First-principles data

rock-salt NbC (Fm-3m, no. 225), V_C⁰, 54-atom cell, Nb-rich; PET-OMat-S (machine-learned potential); formation energy -1.32 eV
MoSeTe (P-6m2), neutral Mo vacancy (next to 6 Te), 24-atom cell, from the pure elements; DFT (LDA) (remark: doubtful: it includes the strain energy of another functional's geometry); formation energy 3.10 eV
trigonal WTaSSe3 (P3m1, no. 156), Se_W⁰, 24-atom cell, from the pure elements; PBE+D3(BJ); formation energy 4.60 eV
rhombohedral hafnium titanium nitride HfTi4N5 (R-3m, no. 166), V_N⁰ (site 2 of 3), 40-atom cell, from the pure elements; DFT (r2SCAN) (remark: doubtful); formation energy 3.23 eV